With SevenNet-0 (machine-learned potential), we obtain for RuYF6 [R-3m, rhombohedral] a mean atomic volume of 11.9 Å^3/atom.
With GGA-PBEsol, we obtain for Np2Ni2In [P4/mbm, tetragonal] (+1.2% axial strain in the [110] direction) (remark: not the ground state) a mean atomic volume of 18.4 Å^3/atom.